PBE run on InAlPSb [P3m1], (11-20) surface, 8.5 Å film finished: surface energy σ = 0.22 J/m²
MACE-MPA-0 (machine-learned potential) run on intermetallic TaW₂(001) surface [Fmmm], d_slab = 13.5 Å finished: surface energy σ = 3.38 J/m²
PBEsol run on magnesium zinc fluoride (MgZnF₄) [Cmmm], (100) face, d_slab = 6.7 Å (remark: doubtful: it includes the strain energy of another functional's geometry) finished: surface energy σ = 0.50 J/m²
PET-OMAD-S (machine-learned potential) run on aluminum oxide (Al₂O₃) [R3m], (112̄0) face, d_slab = 10.6 Å finished: surface energy σ = 1.63 J/m²; vs experiment: Al2O3 (phase not stated): mean surface energy 0.905 J/m² (polycrystal)
r²SCAN run on Ruddlesden–Popper KLaTiO₄(100) surface, d_slab = 9.5 Å finished: surface energy σ = 0.94 J/m²
LDA run on W2Mo [I4/mmm], (001) surface, 4.7 Å film (remark: doubtful: it includes the strain energy of another functional's geometry) finished: surface energy σ = 4.61 J/m²
PBE run on IrSbS(100) surface [Pmn2₁], d_slab = 5.8 Å finished: surface energy σ = 1.35 J/m²
rev-vdW-DF2 run on intermetallic WMo(100) surface [Cmmm], d_slab = 6.4 Å (remark: doubtful: it includes the strain energy of another functional's geometry) finished: surface energy σ = 3.90 J/m²
MACE-MPA-0 (machine-learned potential) run on hafnium titanium oxide (HfTiO₄) [C2/m], (001) face, d_slab = 7.2 Å finished: surface energy σ = 0.76 J/m²
PET-OMAD-S (machine-learned potential) run on α-Zr(101̄0) surface, d_slab = 16.5 Å finished: surface energy σ = 1.70 J/m²; vs experiment: Zr (α (hcp), P63/mmc): mean surface energy 1.9 J/m²
LDA run on barium cadmium antimonide (BaCd₂Sb₂) [P3̄m1], (101̄1) face, d_slab = 7.3 Å (remark: doubtful: it includes the strain energy of another functional's geometry) finished: surface energy σ = 0.43 J/m²
PBEsol run on ruthenium nickel silicide (RuNiSi₂) [P2₁], (100) face, d_slab = 4.6 Å finished: surface energy σ = 2.71 J/m²